First-principles data

Within B2GP-PLYP-D3(BJ)//ωB97X-D3(BJ), the gas-phase electron-impact dissociative ionization IrCl2(NH2) + e⁻ → Cl⁺ + IrCl(NH2) + 2e⁻ (remark: not checked against measurements; includes a large, rough spin-orbit shift; a ground state's spin is unsure; spin-contaminated) is found to have a thermochemical threshold energy at 0 K of 16.23 eV.

Within B2GP-PLYP-D3(BJ)//ωB97X-D3(BJ), the gas-phase DEA channel Ni(PF3)3 + e⁻ → Ni(PF3)2 + PF3⁻ (remark: not checked against measurements) is found to have a thermochemical threshold energy at 0 K of 2.14 eV.

Within CCSD(T)//ωB97X-D3(BJ), the gas-phase electron-impact dissociative ionization IrFCl2 + e⁻ → Cl⁺ + IrFCl + 2e⁻ (remark: not checked against measurements) is found to have a thermochemical threshold energy at 0 K of 15.33 eV.

Within r²SCAN-D4//ωB97X-D3(BJ), the gas-phase ion-pair formation e⁻ + BEt2 → BEt⁺ (rearranged) + C2H5⁻ + e⁻ (remark: not checked against measurements) is found to have a thermochemical threshold energy at 0 K of 11.70 eV.

the gas-phase ion-pair formation e⁻ + AlClBr → AlBr⁺ + Cl⁻ + e⁻ was studied in ωB97M-V//ωB97X-D3(BJ) (remark: not checked against measurements), where its thermochemical threshold energy at 0 K equals 8.38 eV.

Within PBE0-D3(BJ)//ωB97X-D3(BJ), the gas-phase dissociative electron attachment e⁻ + AuMe2(PMe3) → AuMe(PMe3) + CH3⁻ (remark: not checked against measurements) is found to have a thermochemical threshold energy at 0 K of 0.31 eV.

Within PBE0-D3(BJ)//ωB97X-D3(BJ), the gas-phase dissociative ionization e⁻ + BBr3(NCMe) → BBr3⁺ + MeCN + 2 e⁻ (NCMe: acetonitrile) (remark: not checked against measurements) is found to have a thermochemical threshold energy at 0 K of 10.75 eV.

the gas-phase dissociative electron attachment e⁻ + Hf(SiMe3)Cl3 → Hf(SiMe3)Cl2⁻ + Cl was studied in B2GP-PLYP-D3(BJ)//ωB97X-D3(BJ) (remark: not checked against measurements; a ground state's spin is unsure), where its thermochemical threshold energy at 0 K equals 4.49 eV.

the gas-phase dissociative electron attachment e⁻ + Nb(OEt)3 → Nb(OEt)2 + OEt⁻ was studied in B2GP-PLYP-D3(BJ)//ωB97X-D3(BJ) (remark: not checked against measurements), where its thermochemical threshold energy at 0 K equals 2.66 eV.

Within CCSD(T)//ωB97X-D3(BJ), GeCl⁺ formation from gas-phase GeFCl (e⁻ + GeFCl → GeCl⁺ + F + 2e⁻) (remark: not checked against measurements) is found to have a thermochemical threshold energy at 0 K of 12.82 eV.

the gas-phase electron-impact dissociative ionization SOF3 + e⁻ → F⁺ + SOF2 + 2e⁻ was studied in CCSD(T)//ωB97X-D3(BJ) (remark: not checked against measurements), where its thermochemical threshold energy at 0 K equals 18.16 eV.

the gas-phase dissociative electron attachment e⁻ + InMe2(OiPr) → InMe(OiPr)⁻ + CH3 was studied in r²SCAN-D4//ωB97X-D3(BJ) (remark: not checked against measurements), where its thermochemical threshold energy at 0 K equals 0.66 eV.

Within PBE0-D3(BJ)//ωB97X-D3(BJ), the gas-phase dissociative electron attachment e⁻ + Pt(MeCp)Me → PtMe⁻ + MeCp (remark: not checked against measurements; a ground state's spin is unsure) is found to have a thermochemical threshold energy at 0 K of 1.02 eV.

Within CCSD(T)//ωB97X-D3(BJ), the gas-phase ion-pair formation e⁻ + AlH2(vinyl) → AlH2⁺ + C2H3⁻ + e⁻ (remark: not checked against measurements) is found to have a thermochemical threshold energy at 0 K of 10.33 eV.

the formation of the PH3⁺/Ru(CO)3⁻ ion pair in electron collisions with free Ru(CO)3(PH3) molecules was studied in PBE0-D3(BJ)//ωB97X-D3(BJ) (remark: not checked against measurements), where its thermochemical threshold energy at 0 K equals 9.53 eV.

Within PBE0-D3(BJ)//ωB97X-D3(BJ), the gas-phase ion-pair formation e⁻ + SiFClBr → SiFCl⁺ + Br⁻ + e⁻ (remark: not checked against measurements) is found to have a thermochemical threshold energy at 0 K of 8.94 eV.

the gas-phase DEA channel Co(CO)2(NO)(OH2) + e⁻ → Co(CO)2(OH2) + NO⁻ was studied in PBE0-D3(BJ)//ωB97X-D3(BJ) (remark: not checked against measurements), where its thermochemical threshold energy at 0 K equals 1.71 eV.

the gas-phase dissociative ionization e⁻ + TiCpMe2 → TiMe2 + Cp⁺ + 2 e⁻ was studied in ωB97M-V//ωB97X-D3(BJ) (remark: not checked against measurements; unsure, as CCSD(T) disagrees), where its thermochemical threshold energy at 0 K equals 12.42 eV.

Within ωB97M-V//ωB97X-D3(BJ), the electron-impact fragmentation of CHBrI gas into the cation CBrI⁺ and the atomic anion H⁻ (remark: not checked against measurements) is found to have a thermochemical threshold energy at 0 K of 11.53 eV.

Within CCSD(T)//ωB97X-D3(BJ), the gas-phase ion-pair formation e⁻ + Si(iBu)F2 → SiF2⁻ + iBu⁺ (rearranged) + e⁻ (remark: not checked against measurements) is found to have a thermochemical threshold energy at 0 K of 7.96 eV.

the gas-phase dissociative ionization e⁻ + Sn(CH2tBu)Cl3 → SnCl3 + CH2tBu⁺ (rearranged) + 2 e⁻ was studied in ωB97M-V//ωB97X-D3(BJ) (remark: not checked against measurements), where its thermochemical threshold energy at 0 K equals 9.28 eV.

Within ωB97M-V//ωB97X-D3(BJ), the gas-phase dissociative electron attachment e⁻ + ZrF2Cl2 → ZrF2Cl⁻ + Cl (remark: not checked against measurements) is found to have a thermochemical threshold energy at 0 K of 3.85 eV.

the gas-phase dissociative electron attachment e⁻ + WBr3 → WBr2 + Br⁻ was studied in PBE0-D3(BJ)//ωB97X-D3(BJ) (remark: not checked against measurements), where its thermochemical threshold energy at 0 K equals 0.55 eV.

Within CCSD(T)//ωB97X-D3(BJ), gas-phase negative ion formation via e⁻ + IrOBr4 → IrBr4⁻ + O (remark: not checked against measurements; a large triples correction) is found to have a thermochemical threshold energy at 0 K of -1.27 eV.

the gas-phase dissociative electron attachment e⁻ + WCp(CO)(NO) → W(CO)(NO)⁻ + Cp was studied in r²SCAN-D4//ωB97X-D3(BJ) (remark: not checked against measurements; a ground state's spin is unsure), where its thermochemical threshold energy at 0 K equals 3.08 eV.

Within CCSD(T)//ωB97X-D3(BJ), the gas-phase dissociative electron attachment e⁻ + SnH3(NH2) → SnH2(NH2)⁻ + H (remark: not checked against measurements) is found to have a thermochemical threshold energy at 0 K of 1.30 eV.

gas-phase negative ion formation via e⁻ + AlH2Cl → AlHCl⁻ + H was studied in ωB97M-V//ωB97X-D3(BJ) (remark: not checked against measurements), where its thermochemical threshold energy at 0 K equals 1.96 eV.

gas-phase negative ion formation via e⁻ + RuHF2 → RuF2⁻ + H was studied in ωB97M-V//ωB97X-D3(BJ) (remark: not checked against measurements), where its thermochemical threshold energy at 0 K equals 0.29 eV.

Within B2GP-PLYP-D3(BJ)//ωB97X-D3(BJ), the gas-phase dissociative electron attachment e⁻ + Co(iPr-amd) → Co⁻ + iPr-amd (iPr-amd: N,N'-diisopropylacetamidinato) (remark: not checked against measurements; spin-contaminated; an electronic state is unsure) is found to have a thermochemical threshold energy at 0 K of 1.79 eV.

the gas-phase dissociative ionization e⁻ + GaMe2(CH2SiMe3) → GaMe2 + CH2SiMe3⁺ (rearranged) + 2 e⁻ was studied in PBE0-D3(BJ)//ωB97X-D3(BJ) (remark: not checked against measurements), where its thermochemical threshold energy at 0 K equals 9.59 eV.

the gas-phase ion-pair formation e⁻ + GaH(OMe) → Ga(OMe)⁺ + H⁻ + e⁻ was studied in ωB97M-V//ωB97X-D3(BJ) (remark: not checked against measurements), where its thermochemical threshold energy at 0 K equals 9.13 eV.

the gas-phase DEA channel SeO(OH)2 + e⁻ → SeO(OH) + OH⁻ was studied in CCSD(T)//ωB97X-D3(BJ) (remark: not checked against measurements), where its thermochemical threshold energy at 0 K equals 1.15 eV.